compound, space group, case, method, remark, result, experimental value
orthorhombic YSn₂, "Cmcm, No. 63", "(021) face, terminated by Sn over Sn and Y", DFT-r2SCAN, -, tensile surface stress averaged over directions 1.0 N/m, -
rhombohedral BaNi₂Ga, "R-3m, No. 166", "(10-14) face, terminated by Ni over BaGa", DFT-r2SCAN, -, tensile surface stress averaged over directions 0.7 N/m, -
rhombohedral AgAlSe₂ (silver aluminum selenide), "R-3m, No. 166", "(01-18) face, terminated by Se over AgAl, from the bulk band edges", DFT-r2SCAN, -, ionization potential 6.3 eV, -
SmCoIn5, P4/mmm, "(112) surface, ending in 2 In over SmCoIn", DFT-r2SCAN, -, outer atoms move out from slab middle (In) 0.13 Å, -
BaGe4O9, P321, -, DFT-r2SCAN, -, energy above hull 0.0 meV/atom; cohesive energy 5.18 eV/atom; density 5.10 g/cm³, BaGe4O9 (hexagonal): density 5.09 g/cm³
cubic ScZr₃N, "Pm-3m, No. 221", "(110) face, terminated by ScZrN over 2 Zr and, on the other side, terminated by 2 Zr over ScZrN", DFT-r2SCAN, -, mean surface energy 2.05 J/m²; mean tensile surface stress averaged over directions 1.6 N/m, -
monoclinic gallium oxide, -, Zr(Ga)–Ca(Ga), DFT-HSE06, -, net spin moment (charge +1) 1 μB; net spin moment (charge 0) 0 μB, -
rhombohedral barium titanate, "R3m, No. 160", Crᵢ center, r2SCAN with HSE06 band edges, further charges may be stable, emission width at 300 K (electron capture at charge +3) 0.58 eV, -
Y₂O₃ (yttrium oxide), -, "interstitial As diffusion, bixbyite, +3 charge state", RPA+ on r2SCAN's orbitals, this method missed its lab check, migration barrier (in all three dimensions) 2.12 eV, -
4H-silicon carbide, "P6₃mc, No. 186", Sc(Si)–Cl(C), DFT-r2SCAN, -, "lowest energy found relative to the nearest pair (charge +2, 3.15 Å apart) 0.52 eV; lowest energy found relative to the nearest pair (charge +2, 3.61 Å apart) 1.07 eV; lowest energy found relative to the nearest pair (charge +2, 4.4 Å apart) 1.30 eV", -
orthorhombic CuScHfSe₄, "Imma, No. 74", "v(Se) center, site 8i at 0.24 0.25 0.01, in the growth that favours it most", r2SCAN with HSE06 band edges, further charges may be stable, formation energy with Fermi level in mid gap 2.10 eV, -
monoclinic hafnium oxide, "P2₁/c, No. 14", La(Hf) center, DFT-HSE06, the host may rearrange around La_Hf(+2), net spin moment (charge +2) 3 μB, -